Simulation summary

[RPBE//rev-vdW-DF2] Al adatom on Mo(110) precovered with 14.3 Al atoms per nm², A = 1.75 nm² (remark: the same calculation in rev-vdW-DF2 missed its lab check on clean surfaces; the clean surface's cell may differ in width): change in adsorption energy relative to the clean surface (positive = weaker binding) = 0.39 eV
[optB88-vdW//rev-vdW-DF2] Al(CH3)2Cl adsorbed on Al/Ni-terminated NiAl(110) precovered with 3.0 (EtCp) per nm², 1.64 nm² cell (remark: the same calculation in rev-vdW-DF2 missed its lab check on clean surfaces; it may split as it lands; the clean surface's cell may differ in width; it binds differently on the clean surface): change in adsorption energy relative to the clean surface (positive = weaker binding) = 0.16 eV
[rev-vdW-DF2] SiHCl₃ adsorbed on the Co/Si-terminated (100) surface of CoSi at an acetylacetonate precoverage of 2.6 nm⁻², 1.56 nm² cell, acac: acetylacetonate (remark: this method missed its lab check on clean surfaces; a pose with a barely broken bond is lower; an adsorbed state may be short-lived; it may split as it lands; the clean surface's cell may differ in width; it binds differently on the clean surface): change in adsorption energy relative to the clean surface (positive = weaker binding) = 0.66 eV
[r2SCAN+rVV10//rev-vdW-DF2] SiH₃SiH₂ on Si-terminated TaSi₂(101̄2) with 9.2 Cl atoms per nm² preadsorbed, A = 1.53 nm² (remark: the same calculation in rev-vdW-DF2 missed its lab check on clean surfaces; the surface itself rearranges; the layer rearranges into a higher form than its reference, and a lower one may exist; the layer has a lower arrangement that the search missed; may include a further rebuilding of the surface; the layer is metastable; the clean surface was searched harder than the layer): change in adsorption energy relative to the clean surface (positive = weaker binding) = 2.19 eV